Relaxed structures from a DFT study of S on Rh's site at the 1/2⟨110⟩ edge dislocation in Rh (Fm-3m)

They can include metastable forms and reference structures, such as a clean host or a free molecule. Learned potentials proposed many of the starting structures, and made any amorphous part.

The defect in the dipole's cell (Rh743S), relaxed in PBEsol with the first 498 atoms held:
744
Lattice="41.6992 0 0 0.0692 26.1953 2.3156 0 0 9.2623" pbc="T T T"
Rh 36.153 1.019 0.745
Rh 38.925 1.153 0.724
Rh 0.006 1.285 0.7
Rh 11.214 1.309 0.691
Rh 2.791 1.379 0.671
Rh 5.601 1.407 0.656
Rh 8.422 1.389 0.664
Rh 22.491 7.32 0.716
Rh 25.157 7.276 0.715
Rh 27.825 7.275 0.715
Rh 30.493 7.317 0.715
Rh 19.832 7.403 0.717
Rh 33.156 7.396 0.716
Rh 17.188 7.516 0.725
Rh 35.806 7.503 0.72
Rh 38.43 7.634 0.739
Rh 33.389 0.894 0.767
Rh 14.578 7.658 0.751
Rh 12.017 7.824 0.811
Rh 41.007 7.792 0.788
Rh 1.848 7.905 0.868
Rh 4.384 7.889 0.949
Rh 9.481 7.899 0.9
Rh 6.939 7.875 0.963
Rh 7.033 3.547 1.344
Rh 12.718 3.399 1.441
Rh 1.308 3.503 1.411
Rh 9.903 3.521 1.391
Rh 4.162 3.551 1.354
Rh 29.216 2.93 1.529
Rh 31.953 3.004 1.519
Rh 34.696 3.109 1.502
Rh 37.447 3.234 1.481
Rh 15.493 3.253 1.474
Rh 40.213 3.371 1.452
Rh 21.224 9.548 1.485
Rh 23.859 9.484 1.477
Rh 26.498 9.463 1.474
Rh 29.138 9.481 1.477
Rh 31.776 9.541 1.483
Rh 18.597 9.649 1.496
Rh 34.407 9.638 1.492
Rh 15.987 9.783 1.515
Rh 37.022 9.764 1.509
Rh 13.395 9.936 1.548
Rh 39.62 9.91 1.537
Rh 34.248 16.243 1.51
Rh 36.844 16.389 1.54
Rh 0.509 10.043 1.577
Rh 3.093 10.103 1.615
Rh 5.663 10.103 1.632
Rh 8.229 10.099 1.623
Rh 10.809 10.058 1.59
Rh 39.457 16.518 1.558
Rh 0.388 16.619 1.567
Rh 10.941 16.633 1.568
Rh 3.026 16.684 1.574
Rh 5.665 16.708 1.577
Rh 8.304 16.691 1.575
Rh 5.607 5.671 1.94
Rh 2.731 5.662 2.002
Rh 8.459 5.662 1.965
Rh 11.401 5.601 2.108
Rh 16.992 5.339 2.244
Rh 35.967 5.327 2.25
Rh 14.24 5.472 2.208
Rh 38.702 5.452 2.223
Rh 41.498 5.583 2.156
Rh 30.432 11.698 2.241
Rh 7.062 25.436 2.25
Rh 25.132 5.09 2.277
Rh 27.836 5.09 2.277
Rh 30.541 5.136 2.273
Rh 19.714 5.225 2.262
Rh 33.25 5.219 2.264
Rh 33.052 11.78 2.257
Rh 35.662 11.901 2.276
Rh 38.263 12.043 2.299
Rh 14.754 12.065 2.305
Rh 12.157 12.201 2.336
Rh 40.862 12.181 2.328
Rh 32.866 18.359 2.256
Rh 35.438 18.519 2.309
Rh 38.056 18.652 2.33
Rh 1.667 18.846 2.336
Rh 40.704 18.763 2.335
Rh 4.334 18.893 2.336
Rh 7.002 18.897 2.336
Rh 9.669 18.858 2.336
Rh 34.92 25 2.33
Rh 37.693 25.135 2.309
Rh 40.458 25.262 2.287
Rh 1.52 25.368 2.266
Rh 4.286 25.429 2.251
Rh 9.834 25.385 2.261
Rh 1.765 12.274 2.36
Rh 4.365 12.309 2.383
Rh 6.959 12.308 2.386
Rh 9.555 12.281 2.368
Rh 37.538 1.086 3.05
Rh 12.607 1.247 3.021
Rh 40.314 1.221 3.028
Rh 1.398 1.339 3
Rh 4.191 1.401 2.976
Rh 7.014 1.404 2.972
Rh 9.82 1.358 2.991
Rh 23.824 7.293 3.031
Rh 26.491 7.27 3.03
Rh 29.16 7.291 3.031
Rh 21.16 7.357 3.032
Rh 31.826 7.352 3.031
Rh 34.484 7.447 3.033
Rh 18.507 7.456 3.035
Rh 15.878 7.583 3.05
Rh 37.122 7.566 3.042
Rh 31.704 13.924 3.019
Rh 34.305 14.039 3.05
Rh 32.009 0.839 3.093
Rh 34.77 0.955 3.071
Rh 13.291 7.742 3.093
Rh 39.725 7.71 3.074
Rh 0.58 7.864 3.14
Rh 36.904 14.182 3.078
Rh 13.514 14.338 3.102
Rh 39.507 14.319 3.099
Rh 0.423 14.427 3.116
Rh 10.9 14.44 3.12
Rh 3.044 14.491 3.131
Rh 5.663 14.512 3.139
Rh 8.281 14.496 3.134
Rh 36.52 20.767 3.131
Rh 39.245 20.887 3.111
Rh 0.26 20.987 3.099
Rh 11.084 21.003 3.098
Rh 2.967 21.057 3.092
Rh 5.671 21.086 3.089
Rh 8.376 21.067 3.091
Rh 3.115 7.908 3.229
Rh 10.748 7.88 3.169
Rh 33.753 20.635 3.176
Rh 5.66 7.875 3.282
Rh 8.213 7.888 3.255
Rh 2.727 3.541 3.696
Rh 5.598 3.55 3.658
Rh 8.47 3.543 3.677
Rh 11.318 3.47 3.736
Rh 30.584 2.962 3.841
Rh 33.324 3.054 3.827
Rh 36.07 3.17 3.808
Rh 14.108 3.325 3.774
Rh 38.828 3.302 3.783
Rh 41.604 3.441 3.75
Rh 22.541 9.511 3.796
Rh 25.179 9.468 3.791
Rh 27.818 9.467 3.79
Rh 30.457 9.506 3.795
Rh 19.909 9.594 3.805
Rh 33.093 9.586 3.803
Rh 17.29 9.713 3.82
Rh 35.717 9.698 3.815
Rh 38.323 9.835 3.837
Rh 14.689 9.859 3.846
Rh 32.954 16.171 3.806
Rh 35.545 16.317 3.842
Rh 1.567 23.199 3.843
Rh 9.782 23.215 3.841
Rh 4.304 23.256 3.836
Rh 7.043 23.263 3.835
Rh 12.102 10.006 3.884
Rh 40.914 9.983 3.872
Rh 1.802 10.084 3.913
Rh 4.38 10.106 3.942
Rh 6.945 10.101 3.946
Rh 9.517 10.087 3.924
Rh 38.149 16.457 3.866
Rh 12.256 16.589 3.879
Rh 40.77 16.573 3.879
Rh 1.706 16.656 3.886
Rh 4.346 16.701 3.892
Rh 6.985 16.704 3.892
Rh 9.623 16.667 3.887
Rh 35.018 22.852 3.903
Rh 37.778 22.985 3.877
Rh 40.526 23.104 3.858
Rh 9.921 5.642 4.338
Rh 4.181 5.672 4.271
Rh 7.027 5.668 4.258
Rh 1.252 5.631 4.398
Rh 15.623 5.404 4.545
Rh 12.839 5.542 4.488
Rh 40.089 5.519 4.515
Rh 26.484 5.084 4.593
Rh 29.188 5.107 4.591
Rh 31.895 5.173 4.585
Rh 18.355 5.279 4.57
Rh 34.607 5.27 4.573
Rh 37.33 5.388 4.554
Rh 29.122 11.675 4.55
Rh 31.743 11.733 4.564
Rh 34.359 11.836 4.581
Rh 16.052 11.989 4.606
Rh 36.964 11.971 4.602
Rh 13.456 12.138 4.636
Rh 39.562 12.115 4.629
Rh 34.145 18.441 4.602
Rh 36.742 18.589 4.638
Rh 39.378 18.711 4.65
Rh 36.308 25.068 4.635
Rh 39.076 25.2 4.614
Rh 0.14 25.319 4.592
Rh 11.216 25.34 4.587
Rh 2.901 25.405 4.573
Rh 5.673 25.44 4.565
Rh 8.449 25.417 4.569
Rh 0.464 12.235 4.659
Rh 10.856 12.248 4.668
Rh 3.066 12.298 4.689
Rh 5.662 12.311 4.703
Rh 8.256 12.3 4.695
Rh 0.334 18.808 4.651
Rh 11.001 18.823 4.651
Rh 3 18.874 4.652
Rh 5.669 18.9 4.652
Rh 8.336 18.883 4.652
Rh 33.53 24.933 4.658
Rh 0.006 1.285 5.331
Rh 11.214 1.309 5.322
Rh 2.791 1.379 5.302
Rh 5.601 1.407 5.287
Rh 8.422 1.389 5.295
Rh 22.491 7.32 5.347
Rh 25.157 7.276 5.346
Rh 27.825 7.275 5.346
Rh 30.493 7.317 5.347
Rh 19.832 7.403 5.348
Rh 33.156 7.396 5.347
Rh 33.389 0.894 5.398
Rh 36.153 1.019 5.376
Rh 38.925 1.153 5.355
Rh 17.188 7.516 5.356
Rh 35.806 7.503 5.351
Rh 38.43 7.634 5.37
Rh 14.578 7.658 5.382
Rh 12.017 7.824 5.443
Rh 41.007 7.792 5.419
Rh 33.005 13.975 5.351
Rh 35.604 14.11 5.38
Rh 38.204 14.253 5.405
Rh 12.208 14.394 5.427
Rh 40.813 14.378 5.423
Rh 1.733 14.465 5.44
Rh 9.59 14.474 5.443
Rh 37.885 20.829 5.435
Rh 40.603 20.94 5.42
Rh 1.614 21.026 5.41
Rh 9.729 21.04 5.409
Rh 4.32 21.077 5.406
Rh 7.023 21.083 5.405
Rh 1.848 7.905 5.5
Rh 9.481 7.899 5.531
Rh 4.354 14.506 5.452
Rh 6.972 14.509 5.454
Rh 35.145 20.702 5.464
Rh 4.384 7.889 5.58
Rh 6.939 7.875 5.594
Rh 1.308 3.503 6.042
Rh 7.033 3.547 5.975
Rh 9.903 3.521 6.022
Rh 4.162 3.551 5.985
Rh 34.696 3.109 6.133
Rh 37.447 3.234 6.112
Rh 15.493 3.252 6.105
Rh 12.718 3.399 6.072
Rh 40.213 3.371 6.083
Rh 21.224 9.548 6.116
Rh 23.859 9.484 6.108
Rh 26.498 9.463 6.105
Rh 29.138 9.481 6.108
Rh 31.776 9.541 6.114
Rh 18.597 9.649 6.127
Rh 34.407 9.638 6.123
Rh 15.987 9.783 6.147
Rh 37.022 9.764 6.14
Rh 34.248 16.243 6.141
Rh 5.673 23.266 6.15
Rh 29.216 2.93 6.161
Rh 31.953 3.004 6.15
Rh 13.395 9.936 6.179
Rh 39.62 9.91 6.169
Rh 0.509 10.043 6.208
Rh 3.093 10.103 6.246
Rh 10.809 10.058 6.221
Rh 36.844 16.389 6.171
Rh 39.457 16.518 6.189
Rh 0.388 16.619 6.198
Rh 10.941 16.633 6.199
Rh 3.026 16.684 6.205
Rh 5.665 16.708 6.208
Rh 8.304 16.691 6.206
Rh 33.633 22.782 6.235
Rh 36.4 22.92 6.205
Rh 39.153 23.047 6.183
Rh 0.198 23.155 6.166
Rh 2.935 23.233 6.154
Rh 8.413 23.245 6.153
Rh 11.152 23.174 6.163
Rh 5.663 10.103 6.263
Rh 8.229 10.099 6.254
Rh 2.731 5.662 6.633
Rh 5.607 5.671 6.571
Rh 8.459 5.662 6.597
Rh 11.401 5.601 6.739
Rh 14.24 5.472 6.839
Rh 41.498 5.583 6.787
Rh 25.132 5.09 6.908
Rh 27.836 5.09 6.908
Rh 30.541 5.136 6.904
Rh 19.714 5.225 6.893
Rh 33.25 5.219 6.895
Rh 16.992 5.339 6.875
Rh 35.967 5.327 6.881
Rh 38.702 5.452 6.854
Rh 30.432 11.698 6.872
Rh 33.052 11.78 6.888
Rh 35.662 11.901 6.907
Rh 38.263 12.043 6.93
Rh 14.754 12.065 6.936
Rh 32.866 18.359 6.887
Rh 35.438 18.519 6.94
Rh 37.693 25.135 6.94
Rh 40.458 25.262 6.919
Rh 1.52 25.368 6.897
Rh 4.286 25.429 6.883
Rh 7.062 25.436 6.881
Rh 9.834 25.385 6.892
Rh 12.157 12.201 6.967
Rh 40.862 12.181 6.959
Rh 1.765 12.274 6.991
Rh 4.365 12.309 7.014
Rh 6.959 12.308 7.017
Rh 9.555 12.281 6.999
Rh 38.056 18.652 6.961
Rh 1.667 18.846 6.967
Rh 40.704 18.763 6.967
Rh 4.334 18.893 6.967
Rh 7.002 18.897 6.967
Rh 9.669 18.858 6.967
Rh 34.92 25 6.961
Rh 1.398 1.339 7.631
Rh 4.191 1.401 7.607
Rh 7.014 1.404 7.603
Rh 9.82 1.358 7.622
Rh 31.704 13.924 7.65
Rh 32.009 0.839 7.724
Rh 34.77 0.955 7.702
Rh 37.538 1.086 7.681
Rh 12.607 1.247 7.652
Rh 40.314 1.221 7.659
Rh 23.824 7.293 7.662
Rh 26.491 7.27 7.661
Rh 29.16 7.291 7.662
Rh 21.16 7.357 7.663
Rh 31.826 7.352 7.662
Rh 34.484 7.447 7.663
Rh 18.507 7.456 7.666
Rh 15.878 7.583 7.681
Rh 37.122 7.566 7.673
Rh 13.291 7.742 7.723
Rh 39.725 7.71 7.705
Rh 34.305 14.039 7.682
Rh 36.904 14.182 7.709
Rh 13.514 14.338 7.733
Rh 39.507 14.319 7.73
Rh 0.423 14.427 7.747
Rh 39.245 20.887 7.742
Rh 0.26 20.987 7.73
Rh 11.084 21.003 7.729
Rh 2.967 21.057 7.723
Rh 5.671 21.086 7.721
Rh 8.376 21.067 7.722
Rh 0.58 7.864 7.771
Rh 10.748 7.88 7.8
Rh 10.9 14.44 7.751
Rh 3.044 14.491 7.762
Rh 5.663 14.512 7.77
Rh 8.281 14.496 7.765
Rh 33.753 20.635 7.808
Rh 36.52 20.767 7.763
Rh 3.115 7.909 7.86
Rh 5.66 7.875 7.913
Rh 8.213 7.888 7.885
Rh 2.727 3.541 8.327
Rh 5.598 3.55 8.288
Rh 8.47 3.543 8.308
Rh 36.07 3.17 8.439
Rh 14.108 3.325 8.405
Rh 38.828 3.302 8.414
Rh 41.604 3.441 8.381
Rh 11.318 3.469 8.366
Rh 22.541 9.511 8.427
Rh 25.179 9.468 8.421
Rh 27.818 9.467 8.421
Rh 30.457 9.506 8.426
Rh 19.909 9.594 8.436
Rh 33.093 9.586 8.434
Rh 35.717 9.698 8.446
Rh 32.954 16.171 8.437
Rh 30.584 2.962 8.472
Rh 33.324 3.054 8.457
Rh 17.29 9.713 8.451
Rh 38.323 9.835 8.468
Rh 14.689 9.859 8.477
Rh 12.102 10.006 8.515
Rh 40.914 9.983 8.503
Rh 1.802 10.084 8.544
Rh 35.545 16.317 8.473
Rh 38.149 16.457 8.497
Rh 12.256 16.589 8.51
Rh 40.77 16.573 8.51
Rh 1.706 16.656 8.517
Rh 4.346 16.701 8.523
Rh 6.985 16.704 8.523
Rh 9.623 16.667 8.518
Rh 35.018 22.852 8.534
Rh 37.778 22.985 8.508
Rh 40.526 23.104 8.489
Rh 1.567 23.199 8.474
Rh 9.782 23.215 8.472
Rh 4.304 23.256 8.467
Rh 7.043 23.263 8.466
Rh 4.38 10.106 8.573
Rh 6.945 10.101 8.577
Rh 9.517 10.087 8.555
Rh 4.181 5.672 8.902
Rh 7.027 5.668 8.889
Rh 1.251 5.631 9.029
Rh 9.921 5.642 8.969
Rh 12.839 5.542 9.119
Rh 40.089 5.519 9.145
Rh 26.484 5.084 9.224
Rh 29.188 5.107 9.222
Rh 31.895 5.173 9.216
Rh 18.355 5.279 9.201
Rh 34.607 5.27 9.204
Rh 15.623 5.404 9.176
Rh 37.33 5.388 9.185
Rh 29.122 11.675 9.181
Rh 31.743 11.733 9.195
Rh 34.359 11.836 9.212
Rh 16.052 11.989 9.237
Rh 36.964 11.971 9.233
Rh 34.145 18.441 9.233
Rh 39.076 25.2 9.245
Rh 0.14 25.319 9.223
Rh 11.216 25.34 9.218
Rh 2.901 25.405 9.204
Rh 5.673 25.44 9.196
Rh 8.449 25.417 9.2
Rh 13.456 12.138 9.266
Rh 39.562 12.115 9.259
Rh 0.464 12.235 9.29
Rh 10.856 12.248 9.299
Rh 3.066 12.298 9.32
Rh 5.662 12.311 9.334
Rh 8.256 12.3 9.326
Rh 36.742 18.589 9.269
Rh 39.378 18.711 9.28
Rh 0.334 18.808 9.282
Rh 11.001 18.823 9.282
Rh 3 18.874 9.282
Rh 5.669 18.9 9.283
Rh 8.336 18.883 9.282
Rh 33.53 24.933 9.288
Rh 36.308 25.068 9.266
Rh 33.005 13.975 9.982
Rh 35.604 14.11 10.011
Rh 38.204 14.253 10.035
Rh 1.614 21.026 10.041
Rh 9.729 21.04 10.04
Rh 4.32 21.078 10.036
Rh 7.023 21.083 10.036
Rh 12.208 14.394 10.057
Rh 40.813 14.378 10.054
Rh 1.733 14.465 10.071
Rh 4.354 14.506 10.083
Rh 6.972 14.509 10.085
Rh 9.59 14.474 10.074
Rh 35.145 20.702 10.095
Rh 37.885 20.829 10.066
Rh 40.603 20.94 10.051
Rh 36.4 22.92 10.836
Rh 39.153 23.047 10.813
Rh 0.198 23.155 10.796
Rh 2.935 23.233 10.785
Rh 8.413 23.245 10.784
Rh 11.152 23.174 10.794
Rh 5.673 23.266 10.781
Rh 33.633 22.782 10.866
Rh 16.784 1.032 0.737
Rh 14.001 1.178 0.717
Rh 25.09 0.732 0.788
Rh 22.322 0.775 0.774
Rh 27.878 0.753 0.799
Rh 30.638 0.8 0.787
Rh 19.561 0.886 0.753
Rh 26.489 16.072 1.424
Rh 29.069 16.061 1.437
Rh 23.74 2.925 1.523
Rh 26.477 2.905 1.527
Rh 21.003 2.998 1.513
Rh 18.258 3.114 1.495
Rh 21.371 16.128 1.5
Rh 23.906 16.115 1.454
Rh 31.655 16.117 1.471
Rh 18.772 16.246 1.518
Rh 16.176 16.402 1.546
Rh 13.568 16.535 1.559
Rh 25.16 18.293 2.097
Rh 27.758 18.265 2.109
Rh 22.574 11.705 2.243
Rh 25.193 11.661 2.231
Rh 27.812 11.66 2.231
Rh 30.309 18.258 2.179
Rh 22.426 5.136 2.27
Rh 19.957 11.783 2.261
Rh 17.349 11.911 2.28
Rh 20.161 18.337 2.281
Rh 17.594 18.53 2.317
Rh 14.973 18.665 2.332
Rh 12.328 18.779 2.335
Rh 20.949 24.843 2.34
Rh 18.15 25.006 2.32
Rh 15.367 25.156 2.301
Rh 12.598 25.286 2.281
Rh 22.569 19.084 2.383
Rh 23.738 24.759 2.365
Rh 26.588 24.788 2.395
Rh 29.377 24.8 2.379
Rh 32.15 24.877 2.354
Rh 15.393 1.106 3.043
Rh 21.309 13.925 3.024
Rh 23.907 13.868 2.992
Rh 26.501 13.856 2.982
Rh 29.099 13.866 2.994
Rh 23.705 0.748 3.097
Rh 26.483 0.734 3.108
Rh 20.941 0.825 3.081
Rh 29.258 0.768 3.11
Rh 18.175 0.956 3.059
Rh 18.708 14.041 3.056
Rh 16.115 14.198 3.083
Rh 19.167 20.616 3.134
Rh 16.483 20.781 3.123
Rh 13.79 20.906 3.107
Rh 30.899 20.531 3.285
Rh 25.281 20.491 3.404
Rh 28.044 20.496 3.386
Rh 25.21 16.056 3.737
Rh 27.781 16.056 3.741
Rh 25.107 2.908 3.841
Rh 27.846 2.911 3.843
Rh 22.372 2.955 3.834
Rh 19.632 3.052 3.819
Rh 16.881 3.179 3.799
Rh 20.061 16.149 3.813
Rh 22.643 16.08 3.764
Rh 30.363 16.076 3.768
Rh 17.476 16.329 3.85
Rh 14.875 16.472 3.87
S 22.286 20.769 3.916
Rh 20.846 22.648 3.877
Rh 23.707 22.584 3.931
Rh 32.248 22.718 3.934
Rh 18.028 22.861 3.892
Rh 15.267 23.007 3.871
Rh 12.522 23.125 3.854
Rh 26.624 22.634 4.012
Rh 29.448 22.641 3.982
Rh 23.951 18.239 4.427
Rh 26.503 18.278 4.414
Rh 26.502 11.657 4.545
Rh 29.05 18.247 4.456
Rh 31.588 18.294 4.534
Rh 23.779 5.105 4.589
Rh 21.072 5.172 4.582
Rh 21.265 11.733 4.568
Rh 23.885 11.675 4.551
Rh 18.652 11.844 4.586
Rh 21.404 18.215 4.573
Rh 18.882 18.448 4.626
Rh 16.285 18.602 4.644
Rh 13.652 18.727 4.65
Rh 19.552 24.918 4.64
Rh 16.754 25.083 4.625
Rh 13.982 25.224 4.607
Rh 22.345 24.803 4.671
Rh 25.155 24.761 4.693
Rh 27.985 24.784 4.704
Rh 30.763 24.83 4.683
Rh 14.001 1.178 5.348
Rh 22.611 13.889 5.323
Rh 25.206 13.861 5.302
Rh 27.8 13.856 5.301
Rh 30.402 13.888 5.321
Rh 25.093 0.736 5.421
Rh 27.871 0.744 5.426
Rh 22.322 0.773 5.412
Rh 30.636 0.799 5.418
Rh 19.558 0.889 5.387
Rh 16.785 1.031 5.368
Rh 20.009 13.973 5.358
Rh 17.413 14.124 5.387
Rh 14.815 14.271 5.408
Rh 15.143 20.847 5.429
Rh 12.435 20.958 5.418
Rh 20.653 20.523 5.511
Rh 32.351 20.573 5.53
Rh 17.87 20.715 5.462
Rh 23.758 20.483 5.694
Rh 26.607 20.494 5.73
Rh 29.449 20.505 5.665
Rh 21.003 2.999 6.143
Rh 18.256 3.116 6.126
Rh 21.355 16.103 6.124
Rh 23.931 16.072 6.076
Rh 26.499 16.058 6.057
Rh 29.073 16.059 6.068
Rh 31.659 16.115 6.102
Rh 23.739 2.926 6.153
Rh 26.478 2.906 6.159
Rh 18.772 16.248 6.155
Rh 16.178 16.403 6.177
Rh 13.567 16.534 6.191
Rh 19.416 22.78 6.219
Rh 16.647 22.937 6.195
Rh 13.893 23.069 6.178
Rh 22.258 22.642 6.299
Rh 25.185 22.627 6.312
Rh 28.025 22.628 6.316
Rh 30.853 22.664 6.272
Rh 25.226 18.291 6.726
Rh 27.782 18.266 6.737
Rh 22.682 18.27 6.815
Rh 30.321 18.257 6.811
Rh 22.426 5.135 6.902
Rh 22.575 11.708 6.873
Rh 25.193 11.662 6.863
Rh 27.81 11.662 6.864
Rh 19.958 11.786 6.894
Rh 17.351 11.914 6.912
Rh 20.158 18.352 6.926
Rh 18.149 25.007 6.948
Rh 15.367 25.156 6.932
Rh 12.598 25.286 6.912
Rh 17.588 18.529 6.951
Rh 14.971 18.667 6.963
Rh 12.328 18.779 6.966
Rh 23.748 24.774 6.985
Rh 26.57 24.772 7.013
Rh 29.374 24.797 7.01
Rh 20.939 24.85 6.963
Rh 32.149 24.877 6.985
Rh 23.91 13.873 7.628
Rh 26.502 13.859 7.616
Rh 29.1 13.867 7.625
Rh 23.705 0.749 7.731
Rh 26.488 0.739 7.743
Rh 20.94 0.829 7.713
Rh 29.256 0.767 7.739
Rh 18.174 0.958 7.692
Rh 15.394 1.105 7.673
Rh 21.309 13.932 7.659
Rh 18.71 14.051 7.689
Rh 16.115 14.199 7.713
Rh 13.792 20.906 7.74
Rh 19.248 20.63 7.784
Rh 16.501 20.782 7.756
Rh 30.906 20.532 7.916
Rh 25.212 20.509 8.023
Rh 28.02 20.496 8.021
Rh 22.318 20.514 8.056
Rh 16.879 3.181 8.431
Rh 22.651 16.084 8.419
Rh 25.217 16.072 8.382
Rh 27.784 16.059 8.375
Rh 30.364 16.078 8.399
Rh 25.108 2.908 8.472
Rh 27.849 2.916 8.476
Rh 22.372 2.956 8.466
Rh 19.631 3.053 8.451
Rh 20.068 16.178 8.461
Rh 17.477 16.329 8.484
Rh 14.876 16.473 8.5
Rh 20.82 22.674 8.538
Rh 18.033 22.86 8.521
Rh 15.27 23.007 8.502
Rh 12.522 23.126 8.485
Rh 23.739 22.649 8.591
Rh 26.604 22.635 8.632
Rh 29.446 22.636 8.61
Rh 32.249 22.719 8.566
Rh 26.502 18.285 9.041
Rh 23.951 18.308 9.072
Rh 29.05 18.254 9.086
Rh 23.779 5.105 9.221
Rh 21.071 5.173 9.213
Rh 21.267 11.735 9.199
Rh 23.883 11.677 9.183
Rh 26.497 11.668 9.179
Rh 18.656 11.856 9.22
Rh 21.449 18.278 9.226
Rh 31.587 18.295 9.167
Rh 13.982 25.224 9.238
Rh 18.886 18.449 9.252
Rh 16.285 18.602 9.274
Rh 13.653 18.727 9.281
Rh 22.339 24.803 9.29
Rh 25.166 24.782 9.328
Rh 27.979 24.781 9.33
Rh 30.763 24.829 9.314
Rh 19.548 24.926 9.273
Rh 16.756 25.084 9.257
Rh 25.199 13.877 9.938
Rh 27.798 13.861 9.934
Rh 22.608 13.9 9.958
Rh 30.4 13.889 9.952
Rh 20.012 13.985 9.991
Rh 17.411 14.123 10.018
Rh 14.815 14.269 10.038
Rh 12.433 20.958 10.049
Rh 20.615 20.537 10.133
Rh 17.86 20.713 10.083
Rh 15.142 20.847 10.058
Rh 32.356 20.574 10.162
Rh 29.458 20.507 10.292
Rh 23.935 20.619 10.255
Rh 26.638 20.503 10.36
Rh 22.238 22.618 10.814
Rh 19.428 22.773 10.846
Rh 16.648 22.938 10.826
Rh 13.893 23.069 10.808
Rh 28.037 22.635 10.944
Rh 30.855 22.666 10.902
Rh 25.237 22.665 10.957
